{"formula": "α-cristobalite SiO2(101) surface with 4.9 single silanol groups per nm²", "case": "band of the symmetric In-C stretch of CH3 bonded to In (one mode per cell) at the reacting site after the step O-H* + InMe3 → O-InMe2* + CH4, supercell cross-section 1.6 nm²", "xc": "rev-vdW-DF2", "remark": "the product may have lower forms", "mean internuclear distance r of the bonds taking part in the stretch [Å]": 2.149}
{"formula": "otherwise clean GaN(10-10)", "case": "band of the N-H stretch of NH bonded to three Ga (one mode per cell) at the reacting site before the step H* + H* → H2(g) (at two bonded surface atoms (Ga-H and N-H)), supercell cross-section 1.3 nm²", "xc": "DFT-PBEsol", "mean internuclear distance r of the bonds taking part in the stretch [Å]": 1.030}
{"formula": "otherwise H-terminated Si(110)", "case": "band of the symmetric Si-H stretch of SiH3 bonded to Si (one mode per cell) at the reacting site after the step SiH3Cl(g) → SiH3* + Cl* (at two bonded surface atoms (bare Si and bare Si)), supercell cross-section 1.3 nm²", "xc": "rev-vdW-DF2", "remark": "the product may have lower forms", "mean internuclear distance r of the bonds taking part in the stretch [Å]": 1.497}
{"formula": "H-terminated 4H-SiC(0001) (one H per surface Si atom)", "case": "band of the Si-H stretch of SiH bonded to three C (the lower in wavenumber of 2 such; 2 modes per cell) at the reacting site after the step Si-H* + HfCl4 → Si-HfCl3* + HCl, supercell cross-section 1.0 nm²", "xc": "DFT-PBEsol", "remark": "the product may have lower forms", "mean internuclear distance r of the bonds taking part in the stretch [Å]": 1.547}
{"formula": "hydroxyl-terminated α-Al2O3(0001) (15.3 μ-OH/nm²)", "case": "band of the O-H stretch of OH bonded to two Al (the lower in wavenumber of 2 such; one mode per cell) at the reacting site after the step O-H* + O-HfCl3* → (O)2HfCl2* + HCl (earlier: HfCl4 binds at O-H and loses Cl as HCl), supercell cross-section 1.4 nm²", "xc": "DFT-PBEsol", "remark": "the product may have lower forms", "mean internuclear distance r of the bonds taking part in the stretch [Å]": 0.974}
{"formula": "β-Si3N4(0001) with 6.0 NH2/nm² and 6.0 NH/nm²", "case": "band of the antisymmetric Mo-F stretch of F bonded to Mo (mixed with the wag of NH2 bonded to Si; motion of the slab's own bonds; 5 modes per cell) at the reacting site before the step N-MoF5* + NH3 → N-MoF4(NH2)* + HF (earlier: MoF6 binds at N-H and loses F as HF; one surface proton had also moved), supercell cross-section 1.5 nm²", "xc": "r²SCAN+rVV10", "mean internuclear distance r of the bonds taking part in the stretch [Å]": 1.901, "Cartesian harmonic force constant k coupling the two atoms along their bond [eV/Å²]": 16.9}
{"formula": "clean Ru(0001)", "case": "band of the antisymmetric C-H stretch of CH3 bonded to Ru and Si (2 modes per cell) at the reacting site before the step Cl* + SiMe3* → SiMe3Cl (earlier: SiMe3Cl dissociates at its bond to Cl), supercell cross-section 1.0 nm²", "xc": "rev-vdW-DF2", "mean internuclear distance r of the bonds taking part in the stretch [Å]": 1.103}
{"formula": "hydroxylated (-111) surface of monoclinic HfO2 with 2.3 terminal OH/nm² and 2.3 bridging OH/nm²", "case": "band of the Hf-Cl stretch of Cl bonded to Hf (mixed with the skeletal bend at Hf bonded to three Cl and three O; skeletal bend at Hf bonded to Cl and six O; one mode per cell) at the reacting site before the step O-HfCl3* + H2O → O-HfCl2(OH)* + HCl (earlier: HfCl4 binds at O-H and loses Cl as HCl), supercell cross-section 1.3 nm²", "xc": "DFT-PBEsol", "mean internuclear distance r of the bonds taking part in the stretch [Å]": 2.345}
{"formula": "otherwise H-covered Ge(001)-2×1, with its top layer of Si", "case": "band of the Si-H stretch of SiH bonded to Cl and two Ge (one mode per cell) at the reacting site before the step Cl* + H* → HCl(g) (with both atoms from the first of two neighbouring top atoms that aren't dimerised (SiH-Cl and SiH-H); each site atom also has an outer H), supercell cross-section 2.6 nm²", "xc": "rev-vdW-DF2", "mean internuclear distance r of the bonds taking part in the stretch [Å]": 1.506}